Task: estimate the WC result for GaAuYHg (F-43m, No. 216).
Answer: frequency of the lowest Γ-point optical mode (negative values denote imaginary frequencies) 86.82 1/cm

Task: estimate the DFT (PBEsol) result for Zn3Ni3Pt3Zr2Hf (Imm2, No. 44).
Answer: enthalpy of formation -0.63 eV atom⁻¹

Task: estimate the r2SCAN meta-GGA result for VS (vanadium monosulfide) (Pnma, No. 62) (+2.25% shear strain between [001] and [100]).
Answer: electronic DOS in a window of about ±0.2 eV centered on the Fermi energy 0.871 states/eV per atom, strain energy 2.627 meV/atom and tangential stress 2.732 GPa

Q: What does M05 give for CsScTe2 (R3m)?
A: The computed band gap is 2.49 eV.

Task: estimate the MACE-MPA-0 (machine-learned potential) result for Al2PtRh (Cmmm, No. 65).
Answer: frequency of the lowest Γ-point optical mode (negative values denote imaginary frequencies) 54.47 1/cm

Q: What does DFT (PBEsol) give for NaO3 (sodium ozonide) (P21, No. 4) (remark: without LO-TO splitting)?
A: The highest Γ-point phonon frequency is 1066 1/cm.

Task: estimate the DFT (PBEsol) result for PtLaSi2 (R-3m, No. 166).
Answer: θ_D from the mean sound velocity 330.0 K

Q: What does WC give for stannite Cu2HgSiTe4 (I-42m) (remark: doubtful: it includes the strain energy of another functional's geometry)?
A: The enthalpy of formation is -0.05 eV atom⁻¹.

Q: What does r2SCAN+D3(BJ)-ATM give for ordered Al0.75Ga0.25P0.75As0.25 (Pmm2, No. 25)?
A: The frequency of the lowest Γ-point optical mode (negative values denote imaginary frequencies) is 94.73 1/cm, the mean high-frequency relative permittivity is 8.035 and the directionally averaged long-wavelength refractive index is 2.835.

Q: What does DD-PBE0 give for TlPN2 (Fd-3m, No. 227) (on the lattice of CsPN2)?
A: The computed smallest direct gap is 1.980 eV.

Task: estimate the r2SCAN meta-GGA result for ordered Zr0.5Ti0.5PtSi (P-4m2, No. 115) (-4.5% biaxial strain in the (001) plane) (remark: without LO-TO splitting).
Answer: highest Γ-point phonon frequency 365 1/cm

Q: What does r2SCAN meta-GGA give for ordered Ba0.5Sr0.5Al2S2Se2 (C222, No. 21)?
A: The direction-averaged hole mass m_h (harmonic mean) is 0.845 m_0, the highest Gamma-point phonon wavenumber of the calculated cell is 484.0 1/cm and the mixing energy relative to BaAl2S2Se2 and SrAl2S2Se2 in the Cccm structure is 2.509 meV/atom.

Task: estimate the r2SCAN+rVV10 result for ZnSbI (Cmcm, No. 63).
Answer: enthalpy of formation -0.49 eV atom⁻¹

Task: estimate the r2SCAN meta-GGA result for SnSiP2 (I-42d) (remark: without LO-TO splitting).
Answer: highest Γ-point phonon frequency 482 1/cm

Q: What does r2SCAN meta-GGA give for SrPd (R-3m)?
A: The frequency of the lowest Γ-point optical mode (negative values denote imaginary frequencies) is 69.85 1/cm.

Q: What does DFT (PBEsol) give for Cu2YMg (Fm-3m, No. 225) (on the lattice of MgYAu2)?
A: The λ_e-ph is 1.121 and the mean free path l_e of conduction electrons at room temperature is 2.650 nm.

Q: What does MS-B86bl give for Zr2ScMgC (P4/mmm, No. 123)?
A: The electronic DOS in a window of about ±0.2 eV centered on the Fermi energy is 0.549 states/eV per atom.

Q: What does PET-MAD-S 1.6 (machine-learned potential) give for Fr2CuAgSO3 (Cm)?
A: The highest Gamma-point phonon wavenumber of the calculated cell is 622.9 1/cm.

Q: What does evGW0@r2SCAN give for PbBa4O5 (I4, No. 79) (+3% biaxial strain in the (001) plane)?
A: The computed band gap is 3.65 eV.

Q: What does PBEsol+D3 give for Cu5Au3 (Cmmm, No. 65) (at 9 GPa)?
A: The electronic DOS in a window of about ±0.2 eV centered on the Fermi energy is 0.262 states/eV per atom.

Task: estimate the DFT (PBEsol) result for MgLaCuGa (F-43m).
Answer: electron-phonon resistivity at 300 K 25.5 μΩ cm

Task: estimate the AM05 result for TiCdN2 (R-3m, No. 166) (remark: without LO-TO splitting).
Answer: highest Γ-point phonon frequency 610 1/cm

Task: estimate the vdW-DF3-opt1 result for wurtzite zinc telluride (+5.4% shear strain between [1-100] and [11-20]).
Answer: strain energy 5.832 meV/atom and tangential stress 1.221 GPa

Q: What does r2SCAN meta-GGA give for AgSr2LiO4 (P4/mmm, No. 123)?
A: The enthalpy of formation is -2.00 eV atom⁻¹.